r2SCAN+rVV10 gives a surface Ir atom (bonded to 9 Ir, and to N of the adsorbate; 0.1 Å above the adsorbate-free surface's top heavy atom; one of 2 alike) beside intact adsorbed Sn(NMe2)4 on Ir(111) (clean surface) (at a coverage of 0.98/nm²) (remark: partly dissociated, with a bond stretched by over 18%; at best metastable, as a reacted form is lower) a length of the shortest iridium–iridium bond of 2.70 Å, a largest bond length d(Ir–Ir) of 2.78 Å and an iridium–nitrogen bond distance to the adsorbate of 2.11 Å.